DFT results

TiMoN2 (P3m1), O substituting for N (site 2 of 4), 6.25% O
functional: WC
remark: doubtful: the average over energy may be far from the value at the Fermi level itself, and can even change the other way
DOS within ~0.4 eV of EF: 0.505 states/eV per atom